Compound & System & Theory & Computed band gap [eV] \\
\hline
PtTeSe & sheet & HSE06 hybrid DFT & 1.5 \\